Calculated properties

We ran PBEsol on AlB2-type ThNi2 and found that its formation energy is -0.40 eV per atom.
We ran r2SCAN on orthorhombic WNiSi in Pnma, no. 62 and found that its bulk modulus is 266 GPa.